Simulation summary

PBEsol run on monoclinic BiCuO₂(010) slab (space group C2/m, no. 12), slab thickness = 3.6 Å finished: ionization energy = 4.71 eV